{"formula": "Ba3Pd2Ga3", "sg": "Cmcm", "xc": "r2SCAN meta-GGA", "nearest-neighbour bond length d(Pd–Ga) [Å]": 2.60, "nearest-neighbour bond length d(Ba–Ga) [Å]": 3.26, "nearest-neighbour bond length d(Ba–Pd) [Å]": 3.36}
{"formula": "YMgCo2Ni2", "sg": "Imm2", "xc": "r2SCAN meta-GGA", "Co–Co nearest-neighbor distance [Å]": 2.40, "nearest-neighbour bond length d(Co–Ni) [Å]": 2.48, "nearest-neighbour bond length d(Mg–Ni) [Å]": 2.86, "nearest-neighbour bond length d(Y–Ni) [Å]": 2.87}
{"formula": "ScTiN", "sg": "Pnma", "xc": "r2SCAN meta-GGA", "nearest-neighbour bond length d(Ti–N) [Å]": 2.06, "nearest-neighbour bond length d(Sc–N) [Å]": 2.19}
{"formula": "Rb2MnS3", "sg": "Cmce", "xc": "r²SCAN+rVV10", "nearest-neighbour bond length d(Mn–S) [Å]": 2.12, "nearest-neighbour bond length d(Rb–S) [Å]": 3.28}
{"formula": "Y3Cu2Au", "sg": "P4/mmm", "xc": "r2SCAN meta-GGA", "nearest-neighbour bond length d(Y–Cu) [Å]": 3.01, "nearest-neighbour bond length d(Y–Au) [Å]": 3.08}
{"formula": "LaCuGa5", "sg": "P4/mmm", "xc": "r2SCAN meta-GGA", "nearest-neighbour bond length d(Cu–Ga) [Å]": 2.57, "Ga–Ga nearest-neighbor distance [Å]": 2.62, "nearest-neighbour bond length d(La–Ga) [Å]": 3.10}
{"formula": "Pd6InSb", "sg": "P-6m2", "xc": "r2SCAN meta-GGA", "Pd–Pd nearest-neighbor distance [Å]": 2.82, "nearest-neighbour bond length d(Pd–Sb) [Å]": 2.82, "nearest-neighbour bond length d(Pd–In) [Å]": 2.83}
{"formula": "SrCuAgSn2", "sg": "I-4m2", "xc": "r2SCAN meta-GGA", "nearest-neighbour bond length d(Ag–Sn) [Å]": 2.70, "nearest-neighbour bond length d(Cu–Sn) [Å]": 2.70, "nearest-neighbour bond length d(Sr–Sn) [Å]": 3.57}